DFT results

Task: estimate the GGA-PBEsol result for orthorhombic Nb2O8TaV [Cmm2].
Answer: computed E_gap 0.00 eV

Q: What does HSE06@PBE give for tetragonal ordered Mg0.625Cd0.375S [P-4] (uniaxial [100] strain of +0.5%)?
A: The computed E_gap is 3.47 eV.

Task: estimate the vdW-DF-cx result for NaSbBr2Cl2 [Pm] (+1% biaxial strain in the (100) plane).
Answer: computed E_gap 1.72 eV

Task: estimate the B3LYP result for tetragonal OSb2Se2 [P4/nmm] (uniaxial [100] strain of -1%) (remark: doubtful: the step to a band edge, which was taken from another method's bands, may not hold here).
Answer: computed E_gap 0.61 eV

Q: What does GW (G0W0@PBE) give for SiO2 [C2221] (+2% uniaxial strain along [001])?
A: The computed E_gap is 8.73 eV.
Measurements on unstrained SiO2 (phase not stated) find a band gap of 9.0 eV (indirect).

Q: What does SCAN give for monoclinic HfIn4O14Si2Zr [Cm]?
A: The computed E_gap is 3.49 eV.

Task: estimate the PBEsol+D3 result for rhombohedral ordered In0.5Ga0.5Se [R3m].
Answer: computed E_gap 0.31 eV

Q: What does rev-vdW-DF2 give for trigonal Mo3N4Zr [P-3m1]?
A: The computed E_gap is 0.00 eV.

Q: What does AM05 give for GeSi2O6 [C2] (+0.5% biaxial strain in the (100) plane)?
A: The computed E_gap is 4.42 eV.

Q: What does HSE give for LaPbAlTiO6 [P42/mmc] (-2% biaxial strain in the (001) plane)?
A: The computed E_gap is 3.30 eV.

Q: What does LDA give for tetragonal tantalum dioxyfluoride [P42/mmc] (-2.4% biaxial strain in (100), no Poisson relaxation)?
A: The computed E_gap is 2.03 eV.
As measured, unstrained TaO2F (Pm-3m) has an optical gap of 4.1 eV (powder, diffuse reflectance).

Task: estimate the r²SCAN result for tetragonal BIn2N4Y [I4/mmm].
Answer: computed E_gap 0.98 eV

Task: estimate the HSE03 result for trigonal Ge2Sc2Te5 [P-3m1] (in the Ge2Ga2Te5 lattice).
Answer: computed E_gap 0.73 eV

Q: What does GGA-PBEsol give for hexagonal ordered CdS0.5Se0.5 [P63mc]?
A: The computed E_gap is 0.64 eV.

Q: What does LAK give for theta-dinickel silicide (external pressure of 6 GPa)?
A: The computed E_gap is 0.00 eV.
In the lab, Ni2Si (Pnma) at ambient pressure shows a band gap of 0 eV (metallic, no gap).

Q: What does HSE03 give for rhombohedral Bi3SbTe6 [R3m] (ε_biax = -1.5% in the (0001) plane)?
A: The computed E_gap is 0.67 eV.